Calculated properties

single adsorbed Ru atom at a B step on Ru(0001) with a triangular microfacet and an ordered In in every third edge site
functional: PBEsol
remark: the adatom is metastable, as it's lower once it enters or rearranges the surface; functionals disagree on its spin; the added element's arrangement is assumed
d$_{NN}$(Ru) at the step foot: 2.47 Å
Bader partial charge at the base of the step: -0.06 e
magnitude of the Hirshfeld spin moment at the step's foot: 0.00 μB